Computed values

a-InGaZnO$_4$ cooled at a rate of 270 × 10¹² K/s, O atom (bonded to 2 Ga and 1 Zn; 1.91 Å from the defect) at an O vacancy (charge +2; the missing O was bonded to 1 In, 1 Ga and 2 Zn; nearest metals In at 2.4 Å, Zn at 2.4 Å, Ga at 2.6 Å, Zn at 3.0 Å and Zn at 3.2 Å)
functional: r2SCAN
remark: such values missed their lab check; a learned potential made the glass
nuclear quadrupole coupling constant C_Q of ¹⁷O: 4.14 MHz
EFG asymmetry parameter η: 0.20

non-crystalline In–Ga–Zn oxide with [In]:[Ga]:[Zn] = 1:3:2, O atom (bonded to 1 In and 2 Ga; 3.90 Å from the defect) at interstitial H (charge -1; as a hydroxyl; nearest metals Ga at 2.4 Å, Ga at 2.5 Å, Ga at 2.5 Å, Ga at 2.7 Å and In at 3.3 Å)
functional: r2SCAN
remark: such values missed their lab check; a learned potential made the glass; it may ionize in a larger cell; metals trap two of the electrons, and in HSE06 such forms are almost never as stable as charge +1
nuclear quadrupole coupling constant C_Q of ¹⁷O: 4.27 MHz
EFG asymmetry parameter η: 0.81

non-crystalline In–Ga–Zn oxide with [In]:[Ga]:[Zn] = 4:1:1, O atom (neighbours Ga at 1.94 Å (which has 5 O), Zn at 2.05 Å (4 O), In at 2.21 Å (5 O), In at 2.23 Å (6 O); 2.57 Å from the defect) at an O vacancy (charge +2; the missing O was bonded to 3 In and 1 Zn; nearest metals Zn at 2.1 Å, In at 2.4 Å, In at 2.7 Å, In at 2.8 Å and Ga at 3.2 Å)
functional: HSE06 on r²SCAN geometries
remark: such values missed their lab check; a learned potential made the glass; includes a lasting rearrangement of the glass
nuclear quadrupole coupling constant C_Q of ¹⁷O: 3.54 MHz
EFG asymmetry parameter η: 0.57

amorphous In-Zn mixed oxide with a molar In-to-Zn ratio of 1:3, O atom (bonded to 1 In and 3 Zn at 1.96 to 2.13 Å), defect-free, quenched sample 1
functional: LAK on r²SCAN geometries
remark: such values missed their lab check; a learned potential made the glass
nuclear quadrupole coupling constant C_Q of ¹⁷O: -3.38 MHz